Computed values

Within DFT (r2SCAN), the (013) surface of Hf8O15 in Imm2 is found to have a surface energy of 1.3 J m⁻². The (31-2) surface of AgCu2Sc3Se6 in C2/m was studied in DFT (r2SCAN), where its surface energy equals 0.4 J m⁻².